Computed values

Formula	Case	Method	Remark	Stable charge with the Fermi level at the CBM of 4H-SiC [e]
an O vacancy with added 2 F near the interface of nitrided SiO2 on the polar faces of 4H-SiC	0.6 Å into the amorphous SiO2 from interface 2, the C face, (000-1), of 4H-SiC against nitrided SiO2	HISS	one site in one model; shallow levels aren't counted; its rebonding leaves an atom further out short of a bond; its depth differs with its charge	-2